DFT results

Ba7SrCo4Sb4O24 (space group Amm2)
functional: r²SCAN+U
remark: the crystal is unstable
energy to give off O2: -9.56 eV per molecule

MgHfAs2 (space group I41/amd)
functional: r2SCAN meta-GGA
density: 7.19 g/cm³
cohesive energy: 4.38 eV/atom
states at Fermi level: 0.073 per eV per atom

As<sub>4</sub>Ge<sub>3</sub>Nb<sub>6</sub>Ni<sub>16</sub> (space group R-3m), (10-14) facet, NSP calculation
functional: r2SCAN meta-GGA
surface energy: 1.85 J/m²

Ag<sub>3</sub>S<sub>6</sub>Sc<sub>2</sub>Y (space group P31m)
functional: r2SCAN meta-GGA
net moment: 0.00 μB per atom

NaMoO3 (space group Im-3), (100) surface
functional: r2SCAN meta-GGA
surface energy: 1.07 J/m²

BiCaO<sub>6</sub>SrTa (space group R3)
functional: r2SCAN meta-GGA
density: 7.00 g/cm³
energy above competing phases: 16 meV/atom
cohesive energy: 5.93 eV/atom

AlPH4Cl4 (space group Pnma)
functional: r²SCAN+rVV10
volume: 18.8 Å³ per atom

BiTe<sub>15</sub>Zr<sub>8</sub> (space group Cm)
functional: r2SCAN meta-GGA
volume: 32.2 Å³ per atom

Cl<sub>2</sub>Hg<sub>3</sub>Te<sub>2</sub> (space group I2<sub>1</sub>3)
functional: r²SCAN+rVV10
remark: with most of the surface rearranged
flatness of the equilibrium shape: 1
elongation of the equilibrium shape: 1

full-Heusler AlFe<sub>2</sub>Nb (space group Fm-3m)
functional: r2SCAN meta-GGA
density: 7.58 g/cm³
energy above competing phases: 18 meV/atom
cohesive energy: 5.06 eV/atom

La4Ni3Pt (space group Pmm2)
functional: r2SCAN meta-GGA
bulk modulus: 63 GPa

CuAl (space group P213), (210) surface
functional: r2SCAN meta-GGA
surface energy: 1.03 J/m²